Computed values

HSE06 hybrid DFT run on InVO4 (Cmcm) finished: computed minimum direct band gap = 4.71 eV